Formula	Symmetry	Case	Theory	Remark	Result
the reaction Si3H8* → SiH3SiH2SiH2* + H* on Si-terminated tetragonal MoSi2(112) precovered with 16.9 Si per nm²	-	1.24 nm² cell	RPBE//rev-vdW-DF2	the layer has a lower arrangement that the search missed; the surface itself rearranges; counts from the reactant's rearranged layer	transition-state level on the energy profile, with the gas-phase reactant as zero 1.06 eV; difference in gas-referenced transition-state energy between the covered and clean surfaces (covered − clean) 0.33 eV
amorphous SiO2 film surface with an areal OH density of 4.1/nm²	-	reaction [C5H7O2]* + MoF6 → F* + [C5H7O2]MoF5* at a full inhibitor layer of acetylacetone (enol) (bound by Hacac → C5H7O2* + H*; 0.7 per nm²), 1.45 nm² cell, gas at 10 Pa	transition-state theory on r2SCAN+rVV10	not checked against measurements; an unconfirmed saddle; one patch of a glass that a learned potential made; the slab has a lower form; with estimated vibrations	lg(A/s⁻¹) for the forward reaction of the adsorbed reactant, T = 400 °C 12.4; log10 of the surface reaction rate constant relative to the adsorbed state, k in s⁻¹, T = 400 °C 5.6
diamond cubic silicon	Fd-3m	Au–F complex (Au_Si–F_i), charge 0, spin 1, about Cs symmetry	DD-PBE0 on HSE06 geometries	the ground state is unsure	total spin population on the Au atoms 0.25 electrons; total spin population on the F atoms 0.02 electrons; total spin population on the Si atoms 1.73 electrons
bare Ge(001)-2×1 surface	-	reaction In (second layer) + Ge (top layer) → In (top layer) + Ge (second layer) (direct exchange between the top two layers; the two bonded atoms swap places directly, with no adatom or vacancy to help), 2.56 nm² cell	rev-vdW-DF2//r2SCAN+rVV10	not checked against measurements	reaction energy, E(products) − E(reactants) -0.51 eV; ΔE to the best-site product found -0.59 eV
surface reaction AlI2* → AlI* + I* on the Al-terminated γ-TiAl(110) surface	-	-	harmonic transition-state theory on r2SCAN+rVV10//rev-vdW-DF2	the same calculation in rev-vdW-DF2 missed its lab check on barriers; the slab's lower magnetic state isn't used	log10 of the rate constant of the forward reaction in s⁻¹ at 200 °C 9.7; log10 of the rate constant of the forward reaction in s⁻¹ at 300 °C 10.2; log10 of the rate constant of the forward reaction in s⁻¹ at 400 °C 10.5; log10(k_rev/s⁻¹) at 300 °C, per site at unit coverages 11.7
Si(CH3)2(OC(CF3)(CHC(CF3)(O))) on a (111)-oriented iridium surface	-	-	r2SCAN+rVV10//rev-vdW-DF2	the same calculation in rev-vdW-DF2 missed its lab check	formation energy against CH4(g), SiH4(g), H2O(g), HF(g) and H2(g) 6.85 eV
amorphous SiOCN with 11% H (modelled as Si40O40N18C10H14)	-	reaction Si-N + H2O → Si-OH + H-N of one molecule with one Si-N bond, lowest found in a search over such bonds	rev-vdW-DF2 on r2SCAN+rVV10 geometries	the same calculation in r2SCAN+rVV10 missed its lab check on reaction energies; the glass is a bond-switching model	ΔE_rxn (vs. free molecule + empty glass, negative = favourable) -1.33 eV
TiO2:S (rutile, 1 S_O in 8 f.u.)	-	stress-free, space group Cm, the ideal rutile cell's axes a ≤ b	r2SCAN+rVV10	not checked against measurements	a-axis length 4.704 Å; b 4.718 Å; lattice parameter c 2.982 Å; V/f.u. 33.03 Å³; largest departure of a unit-cell angle from 90° 3.6 deg
aqueous reaction Si(OH)(CH3)2(OSi(OH)3) + H3PO4 → Si(OH)(CH3)2(OP(O)(OH)2) + Si(OH)4	-	undissociated molecules at 1 mol/L in pure water, no explicit solvent	ωB97M-V/SMD//B3LYP-D4	checked against only a few measurements	reaction free energy at 25 °C 1.5 kJ/mol; Eel(products) − Eel(reactants) 0.3 kJ/mol
gas-phase reaction PdCl2(cod) → PdCl(cod) + Cl	-	cod: 1,5-cyclooctadiene	r2SCAN-D4//PBE0-D3(BJ)	not checked against measurements	bond dissociation energy at 298 K (as an enthalpy) 304.9 kJ/mol
isolated neutral Mn–Kr diatomic system	-	lowest electronic state found, relative to the separate atoms	scalar-relativistic r2SCAN	not checked against measurements	E_int at R = 1.2 Å 50.96 eV; E_int at R = 1.3 Å 34.27 eV; E_int at R = 1.4 Å 23.37 eV; E_int at R = 1.5 Å 16.14 eV; E_int at R = 1.6 Å 11.35 eV; E_int at R = 1.8 Å 5.400 eV
H incorporated interstitially just under the mixed Ni–Si termination of NiSi(111)	-	axes b < a < c, the most weakly bound atom of an adsorbed layer of 10.4 H atoms/nm² (8 per cell), with the others left on the surface, most stable site 2.15 to 4.3 Å deep	BEEF-vdW on rescaled rev-vdW-DF2 geometries	the same calculation in rev-vdW-DF2 missed its lab check on pure metals; reference state: metastable, as a structure with two adatoms bonded lies lower	energy difference ΔE with respect to H at the surface adsorption site 0.99 eV
isolated neutral Ne–Rb diatomic system	-	lowest electronic state found, relative to the separate atoms	scalar-relativistic ωB97M-V	not checked against measurements	E_int at R = 0.2 Å 7141.3 eV; E_int at R = 0.25 Å 4510.9 eV; E_int at R = 0.3 Å 2963.2 eV; E_int at R = 0.35 Å 2018.7 eV; E_int at R = 0.4 Å 1425.5 eV; E_int at R = 0.45 Å 1041.2 eV
intrinsic stacking fault on (111) in a random diamond-cubic Ge0.917Sn0.083 alloy	-	without segregation	PBEsol on r2SCAN geometries	the same calculation in r2SCAN missed its lab check	planar fault energy 66.8 mJ/m²
monoclinic hafnia	P2_1/c	Ti at an interstitial site, charge +1, spin 1/2, about Ci symmetry, nucleus: Ti with 6 O at 2.02 to 2.52 Å and 2 Hf at 2.51 Å, part of the defect and with the most spin	HSE06	-	Voronoi atomic spin population ρ 0.697 electrons; PAW-sphere s spin population of the atom 0.010 electrons; p-orbital spin population in the atom's PAW sphere 0.005 electrons; d-projected spin magnetization within the atom's PAW sphere 0.632 electrons
gaseous In2(OtBu)6 in the saturated vapor over solid In2(OtBu)6	-	molecular crystal, space group P-1, 1 formula unit per primitive cell, an ordered model of a disordered crystal	PBE0-D4//rev-vdW-DF2	the same calculation in rev-vdW-DF2 missed its lab check on differences between like compounds; melting and decomposition are ignored; this method overstates metal-organics' vapor pressures, on average over tenfold; a very soft mode may overstate the entropy and pressure	molar fraction at a saturation vapour pressure of 1 Torr 1
rupture of the Si–Ge bond of SiH2(GeH3)-GeH3 (a molecular model of SiGe) in water on attack by HO2⁻ (whose O–O linkage stays intact)	-	3 further explicit waters, etchant at 1 mol/L, associative path	LC-ωPBE-D3(BJ)/SMD//B3LYP-D4	this method missed its lab check; no saddle was found, so a constrained structure stands in for it	Gibbs free energy of TS2 (Si–Ge bond cleavage) relative to the separated reactants at 25 °C 61.0 kJ/mol
isolated neutral B–C diatomic system	-	lowest electronic state found	scalar-relativistic r2SCAN	-	HOMO energy at 0.6 Å -6.20 eV; HOMO energy at 0.7 Å -6.65 eV; HOMO energy at 0.8 Å -7.15 eV; HOMO energy at 0.9 Å -7.49 eV; HOMO energy at 1 Å -7.15 eV; HOMO energy at 1.1 Å -6.94 eV
the gas-phase reaction YCp3(PH3) → YCp3 + PH3	-	-	ωB97M-V//PBE0-D3(BJ)	not checked against measurements	bond dissociation energy at 298 K (as an enthalpy) 46.0 kJ/mol; reaction free energy at 298 K and 1 bar 3 kJ/mol; reaction free energy at 500 K and 1 bar -27 kJ/mol; reaction free energy at 700 K and 1 bar -56 kJ/mol
InGaZnO4 (amorphous, low density, 4.75 g/cm³)	-	O atom (bonded to 1 In, 1 Ga and 1 Zn at 1.82 to 2.11 Å), defect-free, quenched sample 2	HSE06 on r2SCAN geometries	such values missed their lab check; a learned potential made the glass	¹⁷O quadrupole coupling constant (C_Q) 5.80 MHz
amorphous indium gallium zinc oxide with an atomic ratio of In:Ga:Zn = 1:3:6	-	In atom (bonded to 6 O; 3.49 Å from the defect) at interstitial H (charge +1; as a hydroxyl; nearest metals Ga at 2.4 Å, Zn at 2.4 Å, Ga at 2.6 Å, In at 2.9 Å and Ga at 3.1 Å)	r²SCAN	such values missed their lab check, which had only other elements; a learned potential made the glass	C_Q(¹¹⁵In) 245 MHz; asymmetry parameter η of the electric field gradient tensor 0.44
hydroxylated α-Al2O3 (0001) facet with bridge-bonded OH at a surface concentration of 15.3/nm²	-	surface O atom (bonded to 2 Al, and to Si of the adsorbate; accepting an H bond from O; 0.2 Å above the adsorbate-free surface's top heavy atom) beside the adsorbed product of the step O-H* + SiPh(OMe)3 → O-SiPh(OMe)2* + MeOH, coverage 0.73 per nm²	PBEsol ΔSCF on r2SCAN+rVV10 geometries	its lab check passed, but had no case like this; the product may have lower forms	oxygen 1s ionisation energy referred to the adsorbate-free surface's vacuum level after calibration against a single measured line 535.34 eV; oxygen 1s core-electron binding energy shift (ΔCEBE) from the same level in the substrate 1.00 eV
Ta-decorated Σ5 (310)[001] symmetric tilt grain boundary in bcc Mo	-	substituting for Mo, 1.27 solute atoms per nm²	PBEsol + Landauer transport	the same calculation in r2SCAN missed its lab check on pure metals' clean boundaries; the solute hardly binds there; the solute's site lies off the boundary plane; may not be converged	increase in resistance-area product over the clean boundary 0.030 fΩ m²; resistance-area product 0.668 fΩ m²; mean electron reflectance 45.8 %; specific Landauer conductance (per unit area) 0.6860 ×10¹⁵ S/m²
wurtzite ZnO	P63mc	In on Zn's site, charge +1, no free-carrier scattering, 1e20 defects/cm³, averaged over directions	PBEsol (partly with r2SCAN force constants) + T-matrix and Boltzmann transport	the same calculation in r2SCAN missed its lab check on dopants that give free carriers; the defect's scattering is probably a little low	κL (300 K, defect IFC perturbation only) 41.6 W m-1 K-1